{"formula": "Zr₈Fe₃Pt", "sg": "C222, no. 21", "case": "sheared by +2.4% between the [001] and [010] axes", "xc": "PBEsol", "density of electronic states g(E) within roughly 0.4 eV on either side of the Fermi level [states/eV per atom]": 1.140, "strain energy E_s [meV atom⁻¹]": 0.452, "τ [GPa]": 0.315}